Computed values

optB88-vdW//rev-vdW-DF2 gives the reaction 1/2 [RhCl(CO)2]2(g) + 1/10 Si2H6(g) → Rh(s) + 1/5 SiCl2(g) + 2 CO(g) + 3/5 HCl(g) (remark: this method missed its lab check, putting depositions too far uphill) a ΔE_rxn (electronic) of 1.56 eV, a thermodynamic driving force as ΔG of reaction at 200 °C, each gas at 1 bar of -0.04 eV, a thermodynamic driving force as ΔG of reaction at 300 °C, each gas at 1 bar of -0.34 eV and a thermodynamic driving force as ΔG of reaction at 400 °C, each gas at 1 bar of -0.64 eV.
rev-vdW-DF2 predicts that Co(CO)4(g) + 2 SiH4(g) → CoSi2(s) + 4 CO(g) + 4 H2(g) (remark: this method missed its lab check, putting depositions too far uphill) has a ΔE_rxn (electronic) of 0.57 eV, a thermodynamic driving force as ΔG of reaction at 200 °C, each gas at 1 bar of -2.52 eV, a thermodynamic driving force as ΔG of reaction at 300 °C, each gas at 1 bar of -3.10 eV and a thermodynamic driving force as ΔG of reaction at 400 °C, each gas at 1 bar of -3.69 eV.
RPBE//rev-vdW-DF2 gives the reaction Ni(iPr-dad)2(g) + 2 SiH4(g) → NiSi2(s) + 4 CH3CN(g) + 4 C2H4(g) + 6 H2(g) (iPr-dad: 1,4-diisopropyl-1,4-diazabutadiene) (remark: this method missed its lab check, putting depositions too far uphill) a ΔE_rxn (electronic) of 3.20 eV, a thermodynamic driving force as ΔG of reaction at 200 °C, each gas at 1 bar of -5.96 eV, a thermodynamic driving force as ΔG of reaction at 300 °C, each gas at 1 bar of -7.62 eV and a thermodynamic driving force as ΔG of reaction at 400 °C, each gas at 1 bar of -9.28 eV.
r²SCAN+rVV10//rev-vdW-DF2 gives the reaction Ru(tmm)(CO)3(g) + 2 N2H4(g) → Ru(s) + 2 C2H4(g) + 3 CO(g) + 3 H2(g) + 2 N2(g) (tmm: trimethylenemethane) (remark: this method missed its lab check, putting depositions too far uphill) a ΔE_rxn (electronic) of 2.78 eV, a thermodynamic driving force as ΔG of reaction at 200 °C, each gas at 1 bar of -2.94 eV, a thermodynamic driving force as ΔG of reaction at 300 °C, each gas at 1 bar of -3.91 eV and a thermodynamic driving force as ΔG of reaction at 400 °C, each gas at 1 bar of -4.89 eV.
optB88-vdW//rev-vdW-DF2 predicts that the reaction MoH2Cp2(g) + 4 SiH3Cl(g) → MoSi2(s) + CpH(g) + 2 SiCl2(g) + 5/2 C2H2(g) + 13/2 H2(g) (remark: this method missed its lab check, putting depositions too far uphill) has a ΔE_rxn (electronic) of 6.54 eV, a thermodynamic driving force as ΔG of reaction at 200 °C, each gas at 1 bar of 1.52 eV, a thermodynamic driving force as ΔG of reaction at 300 °C, each gas at 1 bar of 0.58 eV and a thermodynamic driving force as ΔG of reaction at 400 °C, each gas at 1 bar of -0.37 eV.
rev-vdW-DF2 gives the reaction Mo(CH2CHCH2)4(g) + 12 H2O(g) → Mo(s) + 12 CO(g) + 22 H2(g) (remark: this method missed its lab check, putting depositions too far uphill) a ΔE_rxn (electronic) of 19.59 eV, a thermodynamic driving force as ΔG of reaction at 200 °C, each gas at 1 bar of 1.62 eV, a thermodynamic driving force as ΔG of reaction at 300 °C, each gas at 1 bar of -1.16 eV and a thermodynamic driving force as ΔG of reaction at 400 °C, each gas at 1 bar of -3.98 eV.
r²SCAN+rVV10//rev-vdW-DF2 predicts that the reaction Rh(acac)3(g) → Rh(s) + 27/4 C(s) + 3 CO2(g) + 21/4 CH4(g) (acac: acetylacetonate) (remark: this method missed its lab check, putting depositions too far uphill) has a ΔE_rxn (electronic) of -3.84 eV, a thermodynamic driving force as ΔG of reaction at 200 °C, each gas at 1 bar of -8.94 eV, a thermodynamic driving force as ΔG of reaction at 300 °C, each gas at 1 bar of -9.89 eV and a thermodynamic driving force as ΔG of reaction at 400 °C, each gas at 1 bar of -10.83 eV.
RPBE//rev-vdW-DF2 predicts that the reaction NbCp(CO)4(g) + 2 SiH3N(CH3)2(g) → NbSi2(s) + 2 CH3NCH2(g) + 5/3 CH3CCH(g) + 4 CO(g) + 19/6 H2(g) (remark: this method missed its lab check, putting depositions too far uphill) has a ΔE_rxn (electronic) of 6.02 eV, a thermodynamic driving force as ΔG of reaction at 200 °C, each gas at 1 bar of 0.14 eV, a thermodynamic driving force as ΔG of reaction at 300 °C, each gas at 1 bar of -0.95 eV and a thermodynamic driving force as ΔG of reaction at 400 °C, each gas at 1 bar of -2.03 eV.
rev-vdW-DF2 gives the reaction Co(acac)2(g) + 11 H2(g) → Co(s) + 2 CH3CHCH2(g) + 4 CH4(g) + 4 H2O(g) (acac: acetylacetonate) (remark: this method missed its lab check, putting depositions too far uphill) a ΔE_rxn (electronic) of -5.72 eV, a thermodynamic driving force as ΔG of reaction at 200 °C, each gas at 1 bar of -4.01 eV, a thermodynamic driving force as ΔG of reaction at 300 °C, each gas at 1 bar of -3.98 eV and a thermodynamic driving force as ΔG of reaction at 400 °C, each gas at 1 bar of -3.92 eV.
r²SCAN+rVV10//rev-vdW-DF2 gives the reaction IrCp(CO)2(g) + 5 (CH3)2NNH2(g) → Ir(s) + 5 CH3NCH2(g) + 5 HCN(g) + 2 CO(g) + 15/2 H2(g) (remark: this method missed its lab check, putting depositions too far uphill) a ΔE_rxn (electronic) of 11.14 eV, a thermodynamic driving force as ΔG of reaction at 200 °C, each gas at 1 bar of -0.61 eV, a thermodynamic driving force as ΔG of reaction at 300 °C, each gas at 1 bar of -2.57 eV and a thermodynamic driving force as ΔG of reaction at 400 °C, each gas at 1 bar of -4.55 eV.
RPBE//rev-vdW-DF2 predicts that the reaction 4 TiAl(s) + AlCl3(g) → 5/2 TiAl2(s) + 3/2 TiCl2(s) (remark: this method missed its lab check, putting depositions too far uphill) has a ΔE_rxn (electronic) of -0.63 eV, a thermodynamic driving force as ΔG of reaction at 200 °C, each gas at 1 bar of 0.55 eV, a thermodynamic driving force as ΔG of reaction at 300 °C, each gas at 1 bar of 0.78 eV and a thermodynamic driving force as ΔG of reaction at 400 °C, each gas at 1 bar of 1.00 eV.
optB88-vdW//rev-vdW-DF2 predicts that the reaction Ir(acac)3(g) + Al(CH3)3(g) → IrAl(s) + 6 C2H4(g) + 6 CO(g) + 3 H2(g) (acac: acetylacetonate) (remark: this method missed its lab check, putting depositions too far uphill) has a ΔE_rxn (electronic) of 9.28 eV, a thermodynamic driving force as ΔG of reaction at 200 °C, each gas at 1 bar of -1.24 eV, a thermodynamic driving force as ΔG of reaction at 300 °C, each gas at 1 bar of -3.15 eV and a thermodynamic driving force as ΔG of reaction at 400 °C, each gas at 1 bar of -5.04 eV.
rev-vdW-DF2 gives the reaction IrCl(CO)3(g) + SiH3CH3(g) → IrSi(s) + 3 CO(g) + H2(g) + CH3(g) + HCl(g) (remark: this method missed its lab check, putting depositions too far uphill) a ΔE_rxn (electronic) of 2.62 eV, a thermodynamic driving force as ΔG of reaction at 200 °C, each gas at 1 bar of -0.17 eV, a thermodynamic driving force as ΔG of reaction at 300 °C, each gas at 1 bar of -0.69 eV and a thermodynamic driving force as ΔG of reaction at 400 °C, each gas at 1 bar of -1.20 eV.
optB88-vdW//rev-vdW-DF2 gives the reaction 3 Ir(EtCp)(cod)(g) + 5/3 Si3H8(g) → Ir3Si5(s) + 3 cyclo[C(CHCH3)CHCHCHCH](g) + 3 CHCCCH(g) + 6 C2H2(g) + 103/6 H2(g) (cod: 1,5-cyclooctadiene) (remark: this method missed its lab check, putting depositions too far uphill) a ΔE_rxn (electronic) of 25.74 eV, a thermodynamic driving force as ΔG of reaction at 200 °C, each gas at 1 bar of 5.14 eV, a thermodynamic driving force as ΔG of reaction at 300 °C, each gas at 1 bar of 1.58 eV and a thermodynamic driving force as ΔG of reaction at 400 °C, each gas at 1 bar of -2.03 eV.
RPBE//rev-vdW-DF2 predicts that the reaction 3 Mo(C6H6)2(g) + SiH4(g) → Mo3Si(s) + 6 C6H6(g) + 2 H2(g) (remark: this method missed its lab check, putting depositions too far uphill) has a ΔE_rxn (electronic) of -6.81 eV, a thermodynamic driving force as ΔG of reaction at 200 °C, each gas at 1 bar of -9.62 eV, a thermodynamic driving force as ΔG of reaction at 300 °C, each gas at 1 bar of -10.20 eV and a thermodynamic driving force as ΔG of reaction at 400 °C, each gas at 1 bar of -10.78 eV.
RPBE//rev-vdW-DF2 predicts that the reaction TiCpCl3(g) + 3 Al(CH3)3(g) + 9/2 H2(g) → TiAl(s) + AlCp(g) + AlCl3(g) + 9 CH4(g) (remark: this method missed its lab check, putting depositions too far uphill) has a ΔE_rxn (electronic) of -4.88 eV, a thermodynamic driving force as ΔG of reaction at 200 °C, each gas at 1 bar of -4.94 eV, a thermodynamic driving force as ΔG of reaction at 300 °C, each gas at 1 bar of -5.09 eV and a thermodynamic driving force as ΔG of reaction at 400 °C, each gas at 1 bar of -5.21 eV.
r²SCAN+rVV10//rev-vdW-DF2 predicts that the reaction Ru(CO)4(g) + 3 [AlH(CH3)2]2(g) → RuAl6(s) + 4 CO(g) + 3 H2(g) + 12 CH3(g) (remark: this method missed its lab check, putting depositions too far uphill) has a ΔE_rxn (electronic) of 21.31 eV, a thermodynamic driving force as ΔG of reaction at 200 °C, each gas at 1 bar of 10.35 eV, a thermodynamic driving force as ΔG of reaction at 300 °C, each gas at 1 bar of 8.37 eV and a thermodynamic driving force as ΔG of reaction at 400 °C, each gas at 1 bar of 6.40 eV.
optB88-vdW//rev-vdW-DF2 gives the reaction 11/6 TiSi2(s) + Ti(N(CH3)2)2Cl2(g) → 11/3 SiC(s) + 1/3 TiC(s) + 2 TiN(s) + 1/2 TiCl4(g) + 6 H2(g) (remark: this method missed its lab check, putting depositions too far uphill) a ΔE_rxn (electronic) of -4.66 eV, a thermodynamic driving force as ΔG of reaction at 200 °C, each gas at 1 bar of -8.53 eV, a thermodynamic driving force as ΔG of reaction at 300 °C, each gas at 1 bar of -9.05 eV and a thermodynamic driving force as ΔG of reaction at 400 °C, each gas at 1 bar of -9.59 eV.
r²SCAN+rVV10//rev-vdW-DF2 predicts that the reaction Ru(Me-amd)2(CO)2(g) → Ru(s) + 9/2 C(s) + CO2(g) + 2 N2(g) + 9/2 CH4(g) (Me-amd: N,N'-dimethylacetamidinate) (remark: this method missed its lab check, putting depositions too far uphill) has a ΔE_rxn (electronic) of -3.40 eV, a thermodynamic driving force as ΔG of reaction at 200 °C, each gas at 1 bar of -7.71 eV, a thermodynamic driving force as ΔG of reaction at 300 °C, each gas at 1 bar of -8.51 eV and a thermodynamic driving force as ΔG of reaction at 400 °C, each gas at 1 bar of -9.29 eV.
RPBE//rev-vdW-DF2 predicts that the reaction 2 Ru(chd)(CO)3(g) + 3 SiH3N(CH3)2(g) → Ru2Si3(s) + 2 C6H6(g) + 3 CH3NCH2(g) + 6 CO(g) + 8 H2(g) (chd: 1,3-cyclohexadiene) (remark: this method missed its lab check, putting depositions too far uphill) has a ΔE_rxn (electronic) of 4.91 eV, a thermodynamic driving force as ΔG of reaction at 200 °C, each gas at 1 bar of -5.25 eV, a thermodynamic driving force as ΔG of reaction at 300 °C, each gas at 1 bar of -7.06 eV and a thermodynamic driving force as ΔG of reaction at 400 °C, each gas at 1 bar of -8.87 eV.
optB88-vdW//rev-vdW-DF2 gives the reaction 1/2 [RhCl(PF3)2]2(g) + 3/2 [Al(CH3)2Cl]2(g) + 2 H2(g) → RhAl(s) + 2 Al(CH3)Cl2(g) + 2 PF3(g) + 4 CH4(g) (remark: this method missed its lab check, putting depositions too far uphill) a ΔE_rxn (electronic) of -2.37 eV, a thermodynamic driving force as ΔG of reaction at 200 °C, each gas at 1 bar of -5.03 eV, a thermodynamic driving force as ΔG of reaction at 300 °C, each gas at 1 bar of -5.60 eV and a thermodynamic driving force as ΔG of reaction at 400 °C, each gas at 1 bar of -6.14 eV.
r²SCAN+rVV10//rev-vdW-DF2 predicts that the reaction 12 Mo(s) + chd(g) → 6 Mo2C(s) + 4 H2(g) (chd: 1,3-cyclohexadiene) (remark: not checked against measurements) has a ΔE_rxn (electronic) of -3.10 eV, a thermodynamic driving force as ΔG of reaction at 200 °C, each gas at 1 bar of -5.63 eV, a thermodynamic driving force as ΔG of reaction at 300 °C, each gas at 1 bar of -5.95 eV and a thermodynamic driving force as ΔG of reaction at 400 °C, each gas at 1 bar of -6.29 eV.
rev-vdW-DF2 predicts that the reaction Ti(N(CH3)2)3Cp(g) + 3 SiH3Cl(g) → TiSi2(s) + SiHCl3(g) + 3 CH3NCH2(g) + 5/2 C2H4(g) + 3 H2(g) (remark: this method missed its lab check, putting depositions too far uphill) has a ΔE_rxn (electronic) of 3.61 eV, a thermodynamic driving force as ΔG of reaction at 200 °C, each gas at 1 bar of -0.42 eV, a thermodynamic driving force as ΔG of reaction at 300 °C, each gas at 1 bar of -1.20 eV and a thermodynamic driving force as ΔG of reaction at 400 °C, each gas at 1 bar of -1.97 eV.
r²SCAN+rVV10//rev-vdW-DF2 predicts that the reaction 3 CoSi(s) + CoCp(CO)2(g) → 2 Co2Si(s) + SiO2(s) + 23/4 C(s) + 5/4 CH4(g) (remark: this method missed its lab check, putting depositions too far uphill) has a ΔE_rxn (electronic) of -7.79 eV, a thermodynamic driving force as ΔG of reaction at 200 °C, each gas at 1 bar of -7.34 eV, a thermodynamic driving force as ΔG of reaction at 300 °C, each gas at 1 bar of -7.25 eV and a thermodynamic driving force as ΔG of reaction at 400 °C, each gas at 1 bar of -7.15 eV.